Relaxed structures from a DFT study of one V atom on free-standing monolayer 1H-MoTe2 with two Te vacancies, one in each face and as close as they can be

They can include metastable forms and reference structures, such as a clean host or a free molecule. Learned potentials proposed many of the starting structures, and made any amorphous part.

A slab (Mo21Te40V, net moment 3 μB), relaxed in r2SCAN+rVV10:
62
Lattice="15.928 3.0653 0 -10.6187 12.2614 0 0 0 18" pbc="T T F"
Te 12.382 2.995 7.13
Te -7.078 12.264 7.136
Te 1.796 3.028 7.202
Te 5.331 3.087 7.208
Te 8.856 3.077 7.213
Te 0.03 6.098 7.242
Te 3.566 6.146 7.25
Te 10.646 6.144 7.228
Te 7.095 6.188 7.224
Te -5.32 9.198 7.228
Te -1.769 9.156 7.236
Te 1.792 9.217 7.242
Te 5.317 9.291 7.245
Te -0.022 12.235 7.224
Te -3.548 12.254 7.221
Te 3.535 12.386 7.225
Te -1.645 2.832 7.309
Te -3.517 6.063 7.257
Te 8.81 9.292 7.257
Te 6.907 12.552 7.344
Mo 1.823 0.999 9.018
Mo 5.294 1.05 8.997
Mo 14.195 3.65 9.009
Mo 0.104 4.058 9.043
Mo 3.57 4.06 9.022
Mo 7.094 4.123 9.009
Mo 10.646 4.083 8.999
Mo -1.744 7.104 9.034
Mo 12.442 7.051 9.027
Mo -5.294 7.162 9.033
Mo 1.784 7.161 9.036
Mo 5.331 7.213 9.029
Mo 8.862 7.197 9.022
Mo -3.541 10.205 9.019
Mo -0.006 10.204 9.027
Mo -7.039 10.322 9.026
Mo 3.541 10.298 9.034
Mo 7.03 10.368 9.045
Mo -1.779 13.286 9.01
Mo 1.732 13.288 9.03
Mo 4.998 13.683 9.103
V 0.068 0.527 10.589
Te -1.64 2.829 10.78
Te 5.353 3.077 10.811
Te 8.862 3.08 10.795
Te -3.519 6.061 10.809
Te 0.03 6.108 10.838
Te 3.572 6.139 10.809
Te 10.63 6.126 10.803
Te 7.099 6.172 10.812
Te -5.312 9.208 10.824
Te -1.775 9.166 10.816
Te 1.783 9.219 10.823
Te 5.312 9.28 10.825
Te 8.817 9.276 10.809
Te -0.038 12.245 10.82
Te -3.554 12.266 10.796
Te 6.949 12.544 10.787
Te 1.81 3.017 10.87
Te 12.38 3.027 10.851
Te -7.075 12.296 10.851
Te 3.504 12.353 10.87

A slab (Mo21Te40V, net moment 3 μB), relaxed in r2SCAN+rVV10:
62
Lattice="15.928 3.0653 0 -10.6187 12.2614 0 0 0 18" pbc="T T F"
Te 1.725 3.103 7.131
Te 3.553 12.255 7.134
Te -1.646 3.006 7.225
Te 5.319 3.032 7.228
Te -3.52 6.099 7.241
Te 3.559 6.115 7.213
Te 7.133 6.085 7.223
Te 10.71 6.073 7.245
Te 0.001 6.161 7.224
Te -5.34 9.183 7.241
Te -1.792 9.212 7.235
Te 1.78 9.203 7.22
Te 5.33 9.163 7.207
Te 8.861 9.162 7.249
Te 0.018 12.266 7.227
Te 7.047 12.253 7.199
Te 8.964 3.048 7.257
Te 12.739 3.067 7.343
Te -7.332 12.267 7.309
Te -3.598 12.273 7.256
Mo 5.207 1.023 9.027
Mo 1.383 1.206 9.011
Mo -3.459 4.044 9.034
Mo 0.037 4.116 9.03
Mo 3.535 4.062 9
Mo 7.124 4.051 9.021
Mo 10.786 4.051 9.044
Mo -5.296 7.133 9.035
Mo 5.345 7.118 9.008
Mo 8.903 7.1 9.028
Mo -1.766 7.162 9.027
Mo 1.789 7.157 9.009
Mo -7.145 10.139 9.041
Mo -3.583 10.217 9.034
Mo 0.002 10.223 9.018
Mo 3.583 10.213 8.996
Mo 7.053 10.202 9.021
Mo 1.852 13.193 9.025
Mo 5.278 13.242 9.015
Mo -1.757 13.262 9.033
Mo 14.675 4.156 9.102
V -10.187 11.937 10.589
Te 8.947 3.049 10.808
Te 12.712 3.033 10.785
Te 5.312 3.054 10.802
Te -3.514 6.105 10.823
Te 3.559 6.11 10.795
Te 7.118 6.09 10.812
Te 10.703 6.083 10.825
Te 0.018 6.171 10.82
Te 5.31 9.15 10.81
Te -5.332 9.179 10.837
Te -1.781 9.213 10.816
Te 1.794 9.204 10.796
Te 8.852 9.161 10.808
Te 3.579 12.238 10.848
Te -7.337 12.262 10.781
Te -3.599 12.275 10.808
Te 0.024 12.254 10.823
Te -1.66 3.049 10.869
Te 1.754 3.09 10.852
Te 7.03 12.248 10.869

A slab (Mo21Te40V, net moment 3 μB), relaxed in r2SCAN+rVV10:
62
Lattice="15.928 3.0653 0 -10.6187 12.2614 0 0 0 18" pbc="T T F"
Te -1.72 2.943 7.23
Te 1.728 2.942 7.231
Te 12.425 3.035 7.16
Te 5.295 3.052 7.221
Te 8.857 3.069 7.218
Te -3.527 6.091 7.233
Te 0.011 6.106 7.237
Te 3.53 6.105 7.232
Te 7.069 6.146 7.216
Te 10.624 6.132 7.224
Te -5.316 9.188 7.234
Te -1.765 9.18 7.227
Te 1.795 9.222 7.236
Te 5.302 9.242 7.237
Te 8.823 9.238 7.231
Te -7.124 12.223 7.159
Te -3.557 12.255 7.222
Te 0.004 12.26 7.23
Te 3.586 12.401 7.228
Te 7.018 12.403 7.234
Mo 1.688 0.844 9.036
Mo 14.24 3.908 9.033
Mo 0.006 4.034 9.015
Mo 3.514 4.034 9.016
Mo 7.077 4.094 9.009
Mo 10.65 4.081 9.002
Mo -5.302 7.137 9.022
Mo -1.764 7.129 9.024
Mo 12.417 7.093 9.017
Mo 1.778 7.155 9.023
Mo 5.3 7.162 9.018
Mo 8.835 7.171 9.013
Mo -3.538 10.211 9.019
Mo 0.003 10.214 9.022
Mo -7.087 10.254 9.021
Mo 3.555 10.298 9.022
Mo 7.055 10.299 9.02
Mo -5.35 13.268 9.006
Mo -1.782 13.284 9.012
Mo 1.772 13.322 9.018
Mo 5.299 13.584 9.07
V -0.003 0.122 10.553
Te -1.715 2.932 10.81
Te 1.724 2.937 10.809
Te 5.307 3.052 10.799
Te 8.859 3.073 10.798
Te 12.431 3.064 10.834
Te -3.527 6.085 10.811
Te 0.012 6.1 10.807
Te 3.534 6.101 10.805
Te 7.072 6.14 10.808
Te 10.614 6.127 10.797
Te -5.311 9.189 10.807
Te -1.766 9.182 10.816
Te 1.793 9.222 10.81
Te 5.304 9.233 10.802
Te 8.823 9.228 10.807
Te -7.128 12.254 10.841
Te -3.559 12.262 10.804
Te -0.005 12.266 10.804
Te 3.587 12.394 10.823
Te 7.02 12.395 10.821

A slab (Mo21Te40V, net moment 3 μB), relaxed in r2SCAN+rVV10:
62
Lattice="15.928 3.0653 0 -10.6187 12.2614 0 0 0 18" pbc="T T F"
Te 7.236 12.111 6.958
Te -1.726 3.243 7.075
Te -0.05 12.273 7.13
Te 1.63 2.967 7.228
Te 5.249 3.019 7.206
Te 8.909 3.064 7.226
Te 3.519 6.085 7.219
Te 7.092 6.066 7.212
Te 10.692 6.114 7.199
Te -3.528 6.186 7.199
Te 0.026 6.223 7.19
Te 8.906 9.11 7.201
Te -5.34 9.232 7.24
Te -1.762 9.247 7.21
Te 5.36 9.157 7.219
Te 1.819 9.262 7.218
Te -3.64 12.297 7.23
Te 3.646 12.346 7.224
Te 12.655 3.14 7.275
Te -7.466 12.28 7.269
Mo 1.145 0.962 9.001
Mo 5.111 1.001 9.001
Mo 3.48 4.016 9.001
Mo 7.066 4.021 9.001
Mo -3.511 4.143 9.001
Mo 10.718 4.109 9.001
Mo -0.021 4.198 9.001
Mo 14.435 4.53 9
Mo -5.31 7.145 9.001
Mo 5.322 7.1 9.001
Mo 8.893 7.076 9.001
Mo -1.754 7.198 9.001
Mo 1.78 7.204 9.001
Mo -7.258 10.166 9
Mo 3.621 10.243 9
Mo 7.173 10.166 9
Mo -3.544 10.251 9.001
Mo 0.019 10.283 9
Mo 5.771 12.814 8.999
Mo 1.63 13.201 9
Mo -1.775 13.275 9.001
V 3.899 14.381 8.999
Te 12.655 3.14 10.725
Te -7.467 12.28 10.732
Te 1.63 2.967 10.773
Te 5.249 3.018 10.795
Te 8.909 3.064 10.775
Te 3.519 6.085 10.782
Te 7.091 6.066 10.79
Te 10.692 6.114 10.802
Te -3.528 6.186 10.802
Te 0.026 6.223 10.812
Te 8.906 9.11 10.8
Te -5.341 9.233 10.761
Te -1.761 9.247 10.791
Te 5.36 9.158 10.782
Te 1.819 9.262 10.783
Te -3.64 12.297 10.771
Te 3.647 12.346 10.775
Te -1.726 3.243 10.926
Te -0.049 12.274 10.87
Te 7.235 12.111 11.042

A slab (Mo21Te40V, net moment 5 μB), relaxed in r2SCAN+rVV10:
62
Lattice="15.928 3.0653 0 -10.6187 12.2614 0 0 0 18" pbc="T T F"
Te -1.802 3.303 6.988
Te 7.242 12.17 7.056
Te -0.012 12.277 7.135
Te 5.219 3.021 7.207
Te 8.873 3.087 7.234
Te 12.533 3.11 7.212
Te 3.499 6.049 7.231
Te 7.062 6.1 7.211
Te -3.54 6.217 7.194
Te 0.027 6.158 7.219
Te 10.651 6.156 7.198
Te -5.246 9.212 7.188
Te -1.722 9.238 7.209
Te 5.328 9.186 7.21
Te 8.877 9.161 7.205
Te 1.835 9.267 7.215
Te -7.249 12.172 7.201
Te -3.58 12.295 7.225
Te 1.563 2.734 7.308
Te 3.734 12.45 7.281
Mo 1.435 0.418 9
Mo 3.419 3.948 9
Mo -0.142 4.074 9
Mo 7.027 4.053 9
Mo 10.688 4.145 9
Mo -3.52 4.178 9
Mo 13.944 4.701 9
Mo 5.298 7.125 9
Mo 8.872 7.118 9
Mo -5.301 7.185 9
Mo -1.761 7.189 9
Mo 1.783 7.198 9
Mo -7.037 10.142 9
Mo -3.508 10.237 9
Mo 7.123 10.181 9
Mo 0.045 10.286 9
Mo 3.623 10.275 9
Mo 1.654 13.248 9
Mo 5.832 13.214 9
Mo -5.425 13.256 9
Mo -1.741 13.284 9
V 3.904 14.655 9
Te 1.563 2.734 10.692
Te 3.734 12.45 10.718
Te 5.219 3.021 10.793
Te 8.873 3.087 10.765
Te 12.533 3.11 10.788
Te 3.499 6.049 10.768
Te 7.062 6.1 10.789
Te -3.54 6.217 10.806
Te 0.027 6.158 10.78
Te 10.651 6.156 10.802
Te -5.246 9.212 10.812
Te -1.722 9.238 10.791
Te 5.328 9.186 10.79
Te 8.877 9.161 10.795
Te 1.835 9.267 10.784
Te -7.249 12.172 10.799
Te -3.58 12.295 10.775
Te 7.242 12.17 10.944
Te -0.012 12.277 10.865
Te -1.802 3.303 11.012

A slab (Mo21Te40V, net moment 3 μB), relaxed in r2SCAN+rVV10:
62
Lattice="15.928 3.0653 0 -10.6187 12.2614 0 0 0 18" pbc="T T F"
Te 1.872 3.248 7.045
Te 12.489 2.937 7.142
Te 0.006 6.226 7.13
Te -5.287 9.125 7.131
Te 3.397 12.204 7.084
Te 5.328 3.069 7.184
Te 8.89 3.054 7.246
Te -3.479 6.013 7.232
Te 10.749 6.074 7.211
Te 7.148 6.153 7.204
Te -1.8 9.181 7.221
Te 1.757 9.209 7.185
Te 8.845 9.229 7.24
Te 5.336 9.266 7.189
Te -3.61 12.233 7.204
Te -0.085 12.219 7.176
Te -7.201 12.262 7.247
Te -1.457 2.722 7.338
Te 3.584 6.198 7.257
Te 6.905 12.526 7.312
Mo 5.287 1.078 8.997
Mo 0.805 1.786 9.001
Mo 14.361 3.361 8.996
Mo -3.372 3.926 8.999
Mo 10.754 4.04 8.998
Mo 3.565 4.08 8.999
Mo 7.074 4.108 8.998
Mo 0.17 4.318 9
Mo -5.261 7.14 8.998
Mo -1.736 7.119 8.998
Mo 8.946 7.125 8.998
Mo 1.723 7.207 8.998
Mo 5.399 7.235 8.998
Mo -6.914 10.157 8.998
Mo -3.607 10.175 8.998
Mo -0.01 10.215 8.998
Mo 3.525 10.2 8.998
Mo 7.032 10.313 8.998
V -9.255 11.988 8.995
Mo -1.816 13.22 8.998
Mo 1.684 13.191 8.998
Mo 4.776 13.356 8.996
Te -1.459 2.723 10.66
Te 3.584 6.198 10.74
Te -7.202 12.262 10.746
Te 6.904 12.526 10.683
Te 5.328 3.068 10.812
Te 8.891 3.053 10.75
Te -3.479 6.013 10.764
Te 10.749 6.073 10.786
Te 7.148 6.153 10.792
Te -1.801 9.181 10.775
Te 1.758 9.21 10.811
Te 8.845 9.229 10.757
Te 5.335 9.266 10.807
Te -3.611 12.233 10.792
Te -0.084 12.22 10.82
Te 12.492 2.937 10.853
Te 0.005 6.227 10.867
Te -5.288 9.125 10.865
Te 3.398 12.206 10.911
Te 1.873 3.25 10.955

A slab (Mo21Te40V, net moment 3 μB), relaxed in r2SCAN+rVV10:
62
Lattice="15.928 3.0653 0 -10.6187 12.2614 0 0 0 18" pbc="T T F"
Te -6.793 12.164 6.873
Te 12.428 2.985 7.135
Te -5.206 9.092 7.073
Te -3.463 12.246 7.148
Te 5.316 3.119 7.182
Te 8.882 3.063 7.218
Te 3.538 6.11 7.241
Te 10.703 6.109 7.226
Te 7.122 6.158 7.2
Te -1.738 9.138 7.218
Te 1.785 9.171 7.241
Te 5.301 9.247 7.173
Te 8.86 9.235 7.195
Te -0.013 12.224 7.208
Te 3.489 12.308 7.16
Te 6.905 12.532 7.168
Te -3.461 6.011 7.251
Te 0.049 6.04 7.258
Te -1.605 2.844 7.381
Te 1.733 2.673 7.737
V -9.198 12.145 8.099
Mo -6.94 10.174 8.814
Mo 5.372 1.063 8.899
Mo 7.041 10.324 8.933
Mo 14.247 3.654 9.01
Mo 7.094 4.1 8.998
Mo 10.679 4.059 9.002
Mo -1.722 7.106 9.033
Mo -5.26 7.153 8.976
Mo 5.344 7.202 8.986
Mo 8.897 7.165 8.989
Mo -3.561 10.199 8.952
Mo 0 10.203 9.017
Mo 3.558 10.269 8.999
Mo -1.773 13.259 9
Mo 1.736 13.253 9.011
Mo 4.974 13.572 8.985
Mo 3.637 4.134 9.106
Mo 12.469 7.032 9.053
Mo 1.786 7.13 9.057
Mo 0.057 4.169 9.204
Mo 0.628 1.25 9.894
Te -7.443 12.381 10.275
Te 6.979 12.488 10.605
Te 8.826 9.273 10.729
Te -1.622 2.78 10.845
Te 5.373 3.029 10.817
Te 12.418 2.996 10.846
Te 8.877 3.061 10.782
Te -3.516 6.068 10.796
Te 10.648 6.101 10.808
Te 3.629 6.226 10.847
Te 7.119 6.166 10.777
Te -5.339 9.212 10.76
Te -1.804 9.192 10.782
Te 1.799 9.224 10.807
Te 5.358 9.284 10.765
Te -3.593 12.237 10.761
Te -0.032 12.236 10.817
Te 0.006 6.225 10.934
Te 3.513 12.323 10.867
Te 1.873 3.367 11.127

A slab (Mo21Te40V, net moment 3 μB), relaxed in r2SCAN+rVV10:
62
Lattice="15.928 3.0653 0 -10.6187 12.2614 0 0 0 18" pbc="T T F"
Te -1.798 3.212 7.123
Te 0.036 6.289 7.129
Te -7.183 12.161 7.146
Te 7.21 12.216 7.082
Te -0.05 12.285 7.139
Te 5.193 3.045 7.21
Te 8.801 3.076 7.194
Te 12.419 3.092 7.225
Te 3.478 6.094 7.233
Te 7.043 6.132 7.223
Te 10.641 6.134 7.199
Te -3.509 6.192 7.187
Te -5.25 9.186 7.186
Te 5.31 9.247 7.214
Te 8.875 9.179 7.213
Te -1.746 9.255 7.212
Te 1.848 9.339 7.229
Te -3.603 12.302 7.226
Te 1.531 2.773 7.338
Te 3.724 12.599 7.288
Mo 1.574 0.338 9.001
Mo 5.176 1.013 9
V -0.646 1.849 9.002
Mo 14.498 2.844 9
Mo 3.413 3.995 9
Mo 7.013 4.065 9
Mo 10.553 4.115 9
Mo -3.563 4.182 9.001
Mo -0.06 4.387 9.001
Mo 8.865 7.137 9
Mo -5.271 7.164 9
Mo -1.734 7.196 9.001
Mo 1.756 7.248 9.001
Mo 5.269 7.174 9
Mo -7.023 10.145 9
Mo -3.54 10.243 9
Mo 7.112 10.223 9
Mo 0.018 10.307 9
Mo 3.632 10.392 9
Mo -1.777 13.303 9
Mo 1.603 13.265 9
Mo 5.831 13.376 9
Te 1.531 2.774 10.664
Te 3.724 12.599 10.712
Te 5.193 3.045 10.791
Te 8.801 3.076 10.806
Te 12.419 3.092 10.776
Te 3.478 6.094 10.768
Te 7.043 6.132 10.778
Te 10.64 6.134 10.802
Te -3.509 6.193 10.814
Te -5.25 9.186 10.814
Te 5.31 9.247 10.787
Te 8.875 9.179 10.788
Te -1.746 9.255 10.789
Te 1.848 9.34 10.771
Te -3.602 12.302 10.775
Te -1.799 3.212 10.88
Te 0.036 6.289 10.873
Te -7.182 12.161 10.855
Te 7.209 12.216 10.918
Te -0.05 12.286 10.861

A slab (Mo21Te40V, net moment 5 μB), relaxed in r2SCAN+rVV10:
62
Lattice="15.928 3.0653 0 -10.6187 12.2614 0 0 0 18" pbc="T T F"
Te 1.925 3.475 6.829
Te -0.002 6.278 7.115
Te -1.629 2.749 7.212
Te 12.384 2.96 7.241
Te 3.638 6.301 7.24
Te 5.383 3.078 7.272
Te 8.868 3.084 7.325
Te -3.529 6.092 7.284
Te 10.647 6.122 7.277
Te 7.117 6.213 7.316
Te -5.353 9.245 7.324
Te -1.816 9.223 7.314
Te 1.779 9.269 7.308
Te -3.605 12.265 7.332
Te -0.079 12.252 7.302
Te 3.445 12.321 7.288
Te 8.798 9.323 7.367
Te 5.336 9.356 7.355
Te -7.313 12.432 7.585
Te 6.886 12.653 7.619
V 0.688 1.505 8.061
Mo 0.091 4.211 8.812
Mo 3.621 4.192 8.953
Mo 12.482 7.041 9.012
Mo -1.731 7.123 9.042
Mo 1.764 7.164 9.024
Mo 14.24 3.466 9.06
Mo 7.092 4.146 9.096
Mo 10.683 4.084 9.09
Mo -5.278 7.188 9.108
Mo 8.903 7.199 9.099
Mo 5.352 7.259 9.114
Mo -3.581 10.223 9.14
Mo -0.031 10.228 9.104
Mo 1.66 13.242 9.139
Mo -1.812 13.279 9.116
Mo 5.349 1.092 9.18
Mo 3.524 10.278 9.151
Mo 7.027 10.373 9.188
Mo -6.934 10.266 9.264
Mo 4.793 13.485 9.256
Mo -9.153 12.021 9.616
Te 1.744 2.682 10.303
Te -1.539 2.78 10.6
Te -3.464 6.022 10.817
Te 0.041 6.025 10.805
Te 3.528 6.147 10.833
Te 8.872 3.104 10.878
Te 5.293 3.166 10.884
Te 10.726 6.139 10.856
Te 7.128 6.2 10.895
Te -1.771 9.135 10.878
Te 1.739 9.16 10.878
Te 8.858 9.264 10.901
Te -0.093 12.232 10.935
Te 12.427 3.016 10.952
Te -5.229 9.126 11.006
Te 5.303 9.278 10.952
Te -3.523 12.268 10.955
Te 6.928 12.545 10.962
Te 3.36 12.252 11.084
Te -6.897 12.228 11.171

A slab (Mo21Te40V, net moment 5 μB), relaxed in r2SCAN+rVV10:
62
Lattice="15.928 3.0653 0 -10.6187 12.2614 0 0 0 18" pbc="T T F"
Te 12.44 3.027 6.965
Te 3.599 12.299 7.049
Te 5.274 3.062 7.142
Te 8.89 3.092 7.118
Te -3.537 6.119 7.144
Te 7.079 6.119 7.122
Te 10.659 6.157 7.118
Te -5.348 9.223 7.097
Te -1.778 9.188 7.114
Te 1.773 9.186 7.11
Te 5.305 9.174 7.111
Te 8.822 9.209 7.113
Te 0.001 12.249 7.076
Te -7.231 12.282 7.098
Te -3.565 12.282 7.108
Te 6.985 12.346 7.088
Te 1.666 2.966 7.202
Te -0.01 6.079 7.183
Te 3.518 6.066 7.157
Te -1.721 2.901 7.273
Mo 14.754 3.448 8.509
Mo 1.83 13.271 8.825
Mo 1.516 0.894 8.931
Mo 5.247 1.016 8.902
Mo 7.088 4.079 8.918
Mo 10.71 4.129 8.89
Mo 5.305 7.13 8.921
Mo 8.854 7.147 8.914
Mo -5.34 7.182 8.896
Mo -1.775 7.164 8.94
Mo 1.771 7.155 8.931
Mo -3.559 10.232 8.891
Mo 0.002 10.227 8.896
Mo 3.553 10.236 8.886
Mo -7.15 10.252 8.878
Mo 7.047 10.251 8.898
Mo -1.747 13.292 8.886
Mo 5.251 13.481 8.861
Mo 3.495 4.017 8.964
Mo -0.023 4.078 9.039
Mo 12.367 7.158 8.967
Te 12.764 3.166 10.468
V -0.544 1.059 10.648
Te 5.318 3.031 10.717
Te 8.93 3.074 10.675
Te 3.532 6.105 10.724
Te 7.083 6.121 10.713
Te 10.62 6.127 10.73
Te -3.591 6.197 10.717
Te -5.362 9.24 10.674
Te -1.782 9.238 10.701
Te 1.783 9.231 10.699
Te 5.302 9.206 10.69
Te 8.819 9.224 10.69
Te -7.2 12.251 10.686
Te -3.551 12.278 10.677
Te 0.054 12.3 10.662
Te 3.591 12.327 10.66
Te 6.994 12.357 10.678
Te 1.694 2.927 10.799
Te 0.01 6.191 10.758
Te -1.809 3.357 11.035

A slab (Mo21Te40V, net moment 3 μB), relaxed in r2SCAN+rVV10:
62
Lattice="15.928 3.0653 0 -10.6187 12.2614 0 0 0 18" pbc="T T F"
Te 3.31 12.132 7.048
Te 1.923 3.383 7.067
Te -0.022 6.236 7.129
Te -5.351 9.195 7.146
Te 12.55 2.906 7.167
Te 5.365 3.124 7.186
Te 8.931 3.068 7.24
Te 10.846 6.063 7.224
Te 7.202 6.172 7.217
Te 3.596 6.262 7.244
Te -1.855 9.202 7.222
Te 1.702 9.197 7.183
Te 8.869 9.227 7.237
Te 5.32 9.255 7.187
Te -0.141 12.222 7.178
Te -3.684 12.282 7.213
Te -3.478 6.005 7.256
Te 6.882 12.434 7.28
Te -7.426 12.471 7.303
Te -1.278 2.591 7.364
Mo 5.206 1.14 9
Mo 1.154 1.75 9.001
Mo 14.466 3.273 9
Mo -3.245 3.88 9
Mo 10.802 4.022 9
Mo 7.131 4.123 9
Mo 3.633 4.177 9.001
Mo 0.22 4.332 9.001
Mo -1.754 7.144 9
Mo 9.016 7.136 9
Mo -5.28 7.177 9
Mo 1.699 7.213 9
Mo 5.421 7.248 9
Mo -7.004 10.238 9
Mo -3.65 10.228 9
Mo -0.057 10.218 9
Mo 3.481 10.151 9
Mo 7.03 10.265 9
V -9.29 11.473 9.001
Mo 4.717 13.141 9
Mo -1.855 13.249 9
Mo 1.643 13.156 9
Te -1.278 2.591 10.636
Te -3.478 6.005 10.745
Te 6.882 12.433 10.721
Te -7.426 12.471 10.698
Te 12.55 2.905 10.833
Te 5.366 3.124 10.815
Te 8.931 3.068 10.76
Te 10.846 6.063 10.776
Te 7.202 6.172 10.783
Te 3.596 6.262 10.757
Te -1.855 9.203 10.778
Te 1.702 9.197 10.818
Te 8.868 9.227 10.763
Te 5.32 9.255 10.813
Te -0.141 12.222 10.822
Te -3.684 12.282 10.787
Te 1.923 3.383 10.935
Te -0.022 6.236 10.872
Te -5.351 9.195 10.855
Te 3.31 12.132 10.952

A slab (Mo21Te40V, net moment 3 μB), relaxed in r2SCAN+rVV10:
62
Lattice="15.928 3.0653 0 -10.6187 12.2614 0 0 0 18" pbc="T T F"
Te -6.767 12.162 6.938
Te -5.157 9.056 7.122
Te 12.295 2.983 7.22
Te 5.306 3.1 7.231
Te 5.323 9.298 7.233
Te -3.468 12.219 7.242
Te 3.459 12.395 7.19
Te 8.84 3.065 7.296
Te -3.447 5.971 7.305
Te 0.069 6.063 7.253
Te 3.554 6.108 7.32
Te 10.68 6.102 7.308
Te 7.1 6.17 7.29
Te -1.701 9.107 7.26
Te 1.823 9.205 7.293
Te 8.85 9.249 7.265
Te -0.039 12.209 7.256
Te 6.924 12.611 7.26
Te -1.553 2.71 7.522
Te 1.811 2.73 7.532
V -8.699 11.971 8.656
Mo -6.804 10.198 8.913
Mo 5.34 1.043 8.981
Mo -5.237 7.135 9.032
Mo -3.516 10.134 9.011
Mo 3.593 10.342 9.046
Mo 7.047 10.397 8.987
Mo 4.808 13.792 9
Mo 3.623 4.055 9.13
Mo 7.051 4.082 9.065
Mo 10.597 4.074 9.112
Mo 12.463 7.011 9.128
Mo -1.695 7.069 9.071
Mo 1.775 7.145 9.091
Mo 5.328 7.25 9.057
Mo 8.89 7.18 9.066
Mo 0.014 10.198 9.065
Mo -1.764 13.248 9.071
Mo 1.66 13.251 9.093
Mo 13.926 3.596 9.196
Mo 0.127 4.187 9.18
Mo 0.355 1.431 9.448
Te 6.95 12.695 10.555
Te -7.134 12.32 10.7
Te 7.089 6.174 10.835
Te -1.757 9.145 10.837
Te -5.26 9.157 10.849
Te 1.84 9.244 10.84
Te 5.366 9.349 10.825
Te 8.817 9.309 10.787
Te -3.576 12.201 10.799
Te -1.64 2.796 10.924
Te 5.341 3.018 10.883
Te 8.797 3.047 10.869
Te -3.49 6.049 10.85
Te 10.625 6.126 10.896
Te 3.596 6.176 10.867
Te -0.065 12.189 10.9
Te 3.534 12.409 10.896
Te 0.039 6.186 10.961
Te 12.212 2.938 11.059
Te 1.81 3.134 11.062

A slab (Mo21Te40V, net moment 3 μB), relaxed in r2SCAN+rVV10:
62
Lattice="15.928 3.0653 0 -10.6187 12.2614 0 0 0 18" pbc="T T F"
Te 12.305 3.072 6.938
Te 7.273 12.178 6.941
Te -0.071 12.274 7.039
Te 8.778 3.098 7.132
Te 10.64 6.189 7.117
Te -5.218 9.182 7.099
Te 5.306 9.211 7.104
Te 8.887 9.167 7.13
Te 1.811 9.286 7.149
Te -7.208 12.189 7.104
Te 3.705 12.515 7.075
Te 5.145 3.045 7.175
Te -3.473 6.135 7.2
Te 3.454 6.054 7.212
Te 7.033 6.124 7.165
Te 0.005 6.199 7.15
Te -1.736 9.239 7.162
Te -3.62 12.305 7.16
Te -1.797 2.993 7.301
Te 1.456 2.744 7.446
Mo 3.889 14.928 8.553
Mo 5.846 13.335 8.803
Mo 1.616 13.35 8.819
Mo 6.982 4.061 8.942
Mo 10.6 4.182 8.87
Mo 8.863 7.138 8.935
Mo -5.285 7.182 8.929
Mo 5.261 7.181 8.933
Mo -7 10.145 8.906
Mo -3.533 10.246 8.934
Mo 7.098 10.213 8.888
Mo 0.031 10.33 8.928
Mo 3.62 10.36 8.871
Mo -1.77 13.298 8.908
Mo 1.577 0.339 9
Mo 5.172 1.012 8.953
Mo 3.398 3.977 9.013
Mo -1.713 7.221 8.989
Mo 1.744 7.23 8.967
Mo 12.351 7.176 9.018
Mo -0.123 4.341 9.087
V -0.711 1.811 9.345
Te 12.653 3.274 10.468
Te 3.735 12.633 10.478
Te 1.541 2.763 10.739
Te 8.858 3.095 10.679
Te 3.489 6.112 10.734
Te 7.031 6.136 10.71
Te -5.248 9.195 10.743
Te 8.85 9.196 10.704
Te -1.731 9.306 10.739
Te 5.3 9.27 10.691
Te 1.858 9.363 10.694
Te -3.577 12.309 10.707
Te 0.021 12.361 10.746
Te 5.212 3.032 10.766
Te 10.586 6.117 10.769
Te -3.543 6.221 10.758
Te -7.157 12.131 10.81
Te 7.194 12.229 10.78
Te 0.041 6.339 10.877
Te -1.844 3.391 11.062

A slab (Mo21Te40V, net moment 3 μB), relaxed in r2SCAN+rVV10:
62
Lattice="15.928 3.0653 0 -10.6187 12.2614 0 0 0 18" pbc="T T F"
Te -1.842 3.391 6.938
Te 0.042 6.339 7.122
Te 5.213 3.033 7.233
Te 10.587 6.118 7.231
Te -3.542 6.22 7.242
Te -7.155 12.131 7.19
Te 7.195 12.229 7.22
Te 1.544 2.764 7.261
Te 8.858 3.096 7.32
Te 3.491 6.113 7.265
Te 7.032 6.136 7.29
Te -5.247 9.195 7.257
Te 8.851 9.196 7.297
Te -1.73 9.306 7.261
Te 5.301 9.271 7.309
Te 1.859 9.363 7.306
Te -3.576 12.31 7.293
Te 0.022 12.361 7.254
Te 12.653 3.275 7.532
Te 3.737 12.635 7.523
V -0.708 1.809 8.652
Mo -0.122 4.341 8.913
Mo 1.58 0.34 9.001
Mo 5.174 1.012 9.047
Mo 3.4 3.977 8.987
Mo -1.712 7.221 9.011
Mo 1.746 7.23 9.033
Mo 12.352 7.175 8.982
Mo 6.983 4.062 9.058
Mo 10.6 4.183 9.129
Mo 8.864 7.138 9.065
Mo -5.283 7.182 9.072
Mo 5.262 7.182 9.067
Mo -6.998 10.145 9.094
Mo -3.532 10.246 9.066
Mo 7.099 10.214 9.113
Mo 0.032 10.33 9.072
Mo 3.622 10.361 9.129
Mo -1.769 13.298 9.091
Mo 5.848 13.337 9.197
Mo 1.617 13.351 9.181
Mo 3.89 14.929 9.447
Te 1.458 2.745 10.555
Te -1.795 2.99 10.697
Te 5.147 3.045 10.825
Te -3.472 6.135 10.8
Te 3.455 6.054 10.788
Te 7.034 6.124 10.835
Te 0.007 6.198 10.85
Te -1.735 9.238 10.838
Te -3.618 12.305 10.841
Te 8.778 3.098 10.868
Te 10.641 6.189 10.883
Te -5.216 9.182 10.901
Te 5.308 9.212 10.896
Te 8.888 9.167 10.869
Te 1.812 9.286 10.851
Te -7.205 12.19 10.897
Te 3.706 12.516 10.925
Te -0.071 12.274 10.962
Te 12.304 3.072 11.062
Te 7.275 12.179 11.06
